First-principles data

Formula	Case	Functional	Remark	Distance between the two bonded oxygen atoms [angstrom]	Highest defect-mode frequency in the harmonic, fixed-host approximation [cm-1]	avg. Bader charge per atom of that O [e]
interstitial O₂ in a-InGaZnO with In:Ga:Zn = 2:1:3	charge 0, as a triplet O2 molecule, with O bonded to Zn at 2.36 Å, Zn at 2.43 Å, and O bonded to Zn at 2.20 Å	DFT-r2SCAN	a learned potential made the glass	1.243	1321	-0.21